Computed values

When Bi2SnS4 [Pnma, No. 62] is calculated with r²SCAN with the gap of HSE06, with independent particles, the 365 nm k value of the film is 2.17 and the Re(ñ) of the film at 365 nm is 4.22. When Ti3WN4 [Pm-3m, No. 221] is calculated with r²SCAN, with independent particles, the 365 nm k value of the film is 1.26 and the Re(ñ) of the film at 365 nm is 1.57. When HfSbTe [P4/nmm, No. 129] is calculated with r²SCAN, with independent particles, the 365 nm k value of the film is 2.80 and the Re(ñ) of the film at 365 nm is 3.68. We ran r²SCAN, with independent particles on Dy2YPbB [P4/mmm, No. 123] and found that its 365 nm k value of the film is 3.25 and its Re(ñ) of the film at 365 nm is 3.23. When Os3H [R-3c, No. 167] is calculated with r²SCAN, with independent particles, the 365 nm k value of the film is 4.19 and the Re(ñ) of the film at 365 nm is 3.61. We ran r²SCAN, with independent particles on Ca4Tb2Pb2CO [P4/mmm, No. 123] and found that its 365 nm k value of the film is 2.32 and its Re(ñ) of the film at 365 nm is 3.05. We ran r²SCAN+rVV10, with independent particles on Ta2WSi6 [I4/mmm, No. 139] and found that its 365 nm k value of the film is 2.28 and its Re(ñ) of the film at 365 nm is 3.90. When Ni2AlB2 [Cmmm, No. 65] is calculated with r²SCAN, with independent particles, the 365 nm k value of the film is 1.92 and the Re(ñ) of the film at 365 nm is 2.61. We ran r²SCAN, with independent particles on NbTc2N2 [R-3m, No. 166] and found that its 365 nm k value of the film is 3.14 and its Re(ñ) of the film at 365 nm is 2.75. We ran r²SCAN, with independent particles on SrPd3O4 [Pm-3n] and found that its 365 nm k value of the film is 1.55 and its Re(ñ) of the film at 365 nm is 1.89. When Mo2AlGe3 [C2] is calculated with r²SCAN, with independent particles, the 365 nm k value of the film is 2.29 and the Re(ñ) of the film at 365 nm is 4.18. When TaGeAs [Pnma, No. 62] is calculated with r²SCAN, with independent particles, the 365 nm k value of the film is 2.70 and the Re(ñ) of the film at 365 nm is 4.11. We ran r²SCAN, with independent particles on Mo4Al3Ge5 [P3_212, No. 153] and found that its 365 nm k value of the film is 2.41 and its Re(ñ) of the film at 365 nm is 3.84. We ran r²SCAN with the gap of HSE06, with independent particles on Sc2Ti3O9 [Cmcm, No. 63] and found that its 365 nm k value of the film is 0.00 and its Re(ñ) of the film at 365 nm is 2.32. When InGaAl2Bi3As [Cm, No. 8] is calculated with r²SCAN, with independent particles, the 365 nm k value of the film is 2.53 and the Re(ñ) of the film at 365 nm is 4.01. We ran r²SCAN with the gap of HSE06, with independent particles on Ti2CoRu2IrAl2 [R3m, No. 160] and found that its 365 nm k value of the film is 2.86 and its Re(ñ) of the film at 365 nm is 4.68. We ran r²SCAN with the gap of HSE06, with independent particles on Ag2HgSiO4 [Fmm2, No. 42] and found that its 365 nm k value of the film is 0.26 and its Re(ñ) of the film at 365 nm is 2.13. We ran r²SCAN, with independent particles on γ-MgAgSb and found that its 365 nm k value of the film is 3.92 and its Re(ñ) of the film at 365 nm is 3.01. When HfRhBi [Pnma, No. 62] is calculated with r²SCAN, with independent particles, the 365 nm k value of the film is 2.59 and the Re(ñ) of the film at 365 nm is 2.91. We ran r²SCAN with the gap of HSE06, with independent particles on SrBi2SnS5 [P3m1, No. 156] and found that its 365 nm k value of the film is 1.70 and its Re(ñ) of the film at 365 nm is 4.13. When HgGe6SiSb2 [I-4m2, No. 119] is calculated with r²SCAN, with independent particles, the 365 nm k value of the film is 2.66 and the Re(ñ) of the film at 365 nm is 3.84. When ordered Mg0.2Hg0.8Se [I-4m2, No. 119] is calculated with r²SCAN+rVV10, with independent particles, the 365 nm k value of the film is 1.13 and the Re(ñ) of the film at 365 nm is 2.44. We ran r²SCAN+U with the gap of HSE06, with independent particles on CuPtO2 [Pmna, No. 53] and found that its 365 nm k value of the film is 1.21 and its Re(ñ) of the film at 365 nm is 2.73. When DyTa3Se6 [P6322] is calculated with r²SCAN with the gap of HSE06, with independent particles, the 365 nm k value of the film is 1.24 and the Re(ñ) of the film at 365 nm is 2.85. We ran r²SCAN with the gap of HSE06, with independent particles on Sr4Ta2O9 [P-3c1, No. 165] and found that its 365 nm k value of the film is 0.00 and its Re(ñ) of the film at 365 nm is 1.97. We ran r²SCAN, with independent particles on Sc3MgRu4 [Im-3m, No. 229] and found that its 365 nm k value of the film is 2.37 and its Re(ñ) of the film at 365 nm is 3.35. When YAlGe [P6_3/mmc, No. 194] is calculated with r²SCAN, with independent particles, the 365 nm k value of the film is 2.52 and the Re(ñ) of the film at 365 nm is 2.68. We ran r²SCAN with the gap of HSE06, with independent particles on ordered Hf0.5Ti0.5O2 [Pbcn, No. 60] and found that its 365 nm k value of the film is 0.00 and its Re(ñ) of the film at 365 nm is 2.47. When Ni2WTe2 [Pnma] is calculated with r²SCAN, with independent particles, the 365 nm k value of the film is 2.45 and the Re(ñ) of the film at 365 nm is 2.62. When AgTaTe2 [P63mc] is calculated with r²SCAN+rVV10, with independent particles, the 365 nm k value of the film is 1.37 and the Re(ñ) of the film at 365 nm is 3.53. We ran r²SCAN+U with the gap of HSE06, with independent particles on monoclinic wolframite-type CuWO4 [P2/c, No. 13] and found that its 365 nm k value of the film is 0.07 and its Re(ñ) of the film at 365 nm is 2.71. We ran r²SCAN, with independent particles on Ta2MoSi6 [C222, No. 21] and found that its 365 nm k value of the film is 2.56 and its Re(ñ) of the film at 365 nm is 3.98.